| crystal | symmetry | system | functional | relative coherence contribution to the lattice thermal conductivity at 300 K (BTE, HSE06, mass of one element modified) [%] | relative contribution of four-phonon processes to the scattering of heat-carrying modes at 300 K, from the HSE06 Boltzmann transport equation with the atomic mass of one element modified [%] | phonon mean free path at 50% cumulative lattice thermal conductivity at 300 K (BTE, HSE06, one element's mass changed) [nm] | κL along a at 300 K (HSE06 BTE, one element's mass changed) [W m-1 K-1] | lattice thermal conductivity along the b axis at 300 K from the Boltzmann transport equation in HSE06 with the atomic mass of one element changed [W m-1 K-1] | HSE06 phonon thermal conductivity in the c direction at 300 K from the Boltzmann transport equation with the mass of one atomic species changed [W m-1 K-1] |
|---|---|---|---|---|---|---|---|---|---|
| ScHSe | No. 187 | temperature: 300, grain: 20, mass of: Sc, mass: 79.0 | Boltzmann equation in the hybrid HSE06, with Sc's mass set to 79 | 0.14 | 13.6 | 46.5 | 24.05 | 24.05 | 32.79 |
| wurtzite GaP | No. 186 | temperature: 300, mass of: P, mass: 74.9 | Boltzmann equation in the hybrid HSE06, with P's mass set to 74.9 | 0.06 | 8.9 | 161.5 | 53.73 | 53.73 | 51.35 |
| HfSnO4 | Cmmm | temperature: 300, mass of: Hf, mass: 72.6 | Boltzmann equation in the hybrid HSE06, with Hf's mass set to 72.6 | 1.01 | 3.0 | 70.0 | 27.36 | 29.45 | 47.73 |
| ZnGeTeO₆ | No. 102 | temperature: 300, mass of: Ge, mass: 121.8 | Boltzmann equation in the hybrid HSE06, with Ge's mass set to 121.8 | 2.80 | 4.4 | 67.2 | 15.84 | 15.84 | 16.73 |
| LuN | No. 225 | temperature: 300, mass of: N, mass: 6.0 | Boltzmann equation in the hybrid HSE06, with N's mass set to 6 | 0.44 | 13.3 | 54.3 | 35.07 | 35.07 | 35.07 |
| Pt₂Ga₂O₇ | No. 12 | temperature: 300, mass of: Pt, mass: 69.7 | Boltzmann equation in the hybrid HSE06, with Pt's mass set to 69.7 | 1.68 | 5.3 | 62.7 | 4.61 | 42.42 | 15.63 |
| GeSi₂N₄ | No. 11 | temperature: 300, mass of: Ge, mass: 28.1 | Boltzmann equation in the hybrid HSE06, with Ge's mass set to 28.1 | 0.00 | 3.0 | 221.7 | 91.05 | 219.91 | 88.20 |
| cristobalite-type BAsO₄ | No. 82 | temperature: 300, mass of: As, mass: 31.0 | Boltzmann equation in the hybrid HSE06, with As's mass set to 31 | 0.31 | 14.2 | 56.5 | 43.43 | 43.43 | 35.43 |